DFT results

## zinc-blende cadmium(II) sulfide, platinum substitutional on cadmium
DFT (r2SCAN) results
remark: this charge state isn't settled
QTAIM charge of the Pt atom with the defect in the +1 charge state: 0.45 e